- cubic rubidium fluorosilicate in Fm-3m, No. 225: r²SCAN wavenumber of the lowest-lying optical phonon at the Brillouin zone centre (negative if imaginary) 84.70 1/cm, lattice thermal conductivity at 300 K, averaged over x, y and z 1.462 W m-1 K-1, lattice thermal conductivity (κxx + κyy + κzz)/3 at 300 K with one isotope per element 1.466 W m-1 K-1
- Ga7N2P2As3 in R3m, No. 160, +0.75% (0001) biaxial strain: GGA-PBEsol total energy per atom referenced to zero strain 1.138 meV/atom, mean in-plane stress σ∥ (positive = tensile) 1.279 GPa